Simulation summary

Q: What does r2SCAN give for a single Cl atom inserted into amorphous Ta₃₆Si₁₄N₅₀ (mean over cells, without zero-point energy) (remark: not checked against measurements; a most stable site has a host atom moved to another place, and a lower one may have been missed; the glass itself settled at a site, which makes this unsure; leaves out a cell with no converged saddle; for H in metallic glasses such barriers are mostly above the measured ones; a learned potential made the glass)?
A: The energy barrier to diffusion E_diff is 4.37 eV.

Q: What does r2SCAN give for a single Cl atom inserted into amorphous WN (mean over cells, without zero-point energy) (remark: not checked against measurements; a most stable site has a host atom moved to another place, and a lower one may have been missed; the glass itself settled at a site, which makes this unsure; leaves out a cell with no converged saddle; for H in metallic glasses such barriers are mostly above the measured ones; a learned potential made the glass)?
A: The energy barrier to diffusion E_diff is 4.73 eV.

Q: What does PBEsol on rescaled r2SCAN geometries give for a single F atom inserted into amorphous Ti₃₅Si₂₂N₄₃ (in one cell, at the highest saddle of the easiest endless path, with nearby atoms Si 1.76, Ti 1.98, N 2.30 Å away, without zero-point energy) (remark: not checked against measurements; the glass itself settled at a site, which makes this unsure; for H in metallic glasses such barriers are mostly above the measured ones; a learned potential made the glass)?
A: The energy barrier to diffusion E_diff is 2.21 eV.

Q: What does PBEsol on rescaled r2SCAN geometries give for a single F atom inserted into amorphous Ti₄₂Si₈N₅₀ (in one cell, at the highest saddle of the easiest endless path, with nearby atoms Ti 2.01, Ti 2.03, Ti 2.07, N 2.30, Ti 2.49 Å away, without zero-point energy) (remark: not checked against measurements; a most stable site has a host atom moved to another place, and a lower one may have been missed; for H in metallic glasses such barriers are mostly above the measured ones; a learned potential made the glass)?
A: The energy barrier to diffusion E_diff is 2.16 eV.

Q: What does PBEsol on rescaled r2SCAN geometries give for a single F atom inserted into amorphous Ta₂N (in one cell, at the highest saddle of the easiest endless path, with nearby atoms Ta 2.03, Ta 2.08, Ta 2.27, N 2.31 Å away, without zero-point energy) (remark: not checked against measurements; a cell of the glass isn't fully settled; a most stable site has a host atom moved to another place, and a lower one may have been missed; for H in metallic glasses such barriers are mostly above the measured ones; a learned potential made the glass)?
A: The energy barrier to diffusion E_diff is 3.38 eV.

Q: What does r2SCAN give for a single C atom inserted into amorphous Ta₄N₅ (mean over cells, without zero-point energy) (remark: not checked against measurements; the glass itself settled at a site, which makes this unsure; for H in metallic glasses such barriers are mostly above the measured ones; a learned potential made the glass)?
A: The energy barrier to diffusion E_diff is 3.40 eV.

Task: estimate the RPBE on rescaled r2SCAN geometries result for an extra C atom in amorphous Ti42Si8N50 (in one cell, at the highest saddle of the easiest endless path, with nearby atoms N 1.33, Ti 2.09, Ti 2.15, Ti 2.22 Å away, without zero-point energy) (remark: not checked against measurements; a site's energy may be too low, if the glass itself settled; for H in metallic glasses such barriers are mostly above the measured ones; a learned potential made the glass).
Answer: energy barrier to diffusion E_diff 2.84 eV

Task: estimate the r2SCAN result for a single O atom inserted into amorphous Ta₂N (in one cell, at the highest saddle of the easiest endless path, with nearby atoms Ta 1.95, Ta 2.00, Ta 2.00 Å away, without zero-point energy) (remark: not checked against measurements; the glass itself settled at a site, which makes this unsure; a most stable site has a host atom moved to another place, and a lower one may have been missed; for H in metallic glasses such barriers are mostly above the measured ones; a learned potential made the glass).
Answer: energy barrier to diffusion E_diff 2.23 eV